First-principles data

ordered Ga₀.₈Al₀.₂As (space group No. 119) | GFN1-xTB (tight binding) | lowest q = 0 optical phonon frequency ν_opt (minus sign if imaginary) 49.09 cm^-1
B₅N₃PAs (space group No. 44), [001]–[100] shear strain: +0.75% | DFT (PBEsol) | lowest q = 0 optical phonon frequency ν_opt (minus sign if imaginary) 163.9 cm^-1
Hf₃C₂O (space group No. 164) | DFT (PBEsol) | lowest q = 0 optical phonon frequency ν_opt (minus sign if imaginary) 93.17 cm^-1
Ni₂Sn (space group No. 129) | DFT (PBEsol) | lowest q = 0 optical phonon frequency ν_opt (minus sign if imaginary) 98.59 cm^-1 | phonon resistivity ρ_ph perpendicular to c at room temperature 8.758 uOhm cm | e-ph resistivity at room temperature (I ∥ c) 8.392 uOhm cm | electron-phonon mass enhancement parameter λ 0.168 | electron mean free path at room temperature 14.06 nm
Li3Sb (space group Fm-3m), +1.2% shear strain between [110] and [001] | optPBE-vdW | lowest q = 0 optical phonon frequency ν_opt (minus sign if imaginary) 157.4 cm^-1
ordered Sc₀.₈₇₅Ga₀.₁₂₅N (space group No. 123) | PET-OMAD-S (machine-learned potential) | lowest q = 0 optical phonon frequency ν_opt (minus sign if imaginary) 30.77 cm^-1
Cs₂Cd₂SSe₂ (space group No. 12), ε_biax = -1% in the (100) plane | DFT (PBEsol) | lowest q = 0 optical phonon frequency ν_opt (minus sign if imaginary) 27.06 cm^-1
Ag₃TaS₂Te₂ (space group No. 5), with the lattice vectors of Ag₃BiS₂Te₂ | DFT (r2SCAN) | lowest q = 0 optical phonon frequency ν_opt (minus sign if imaginary) 29.71 cm^-1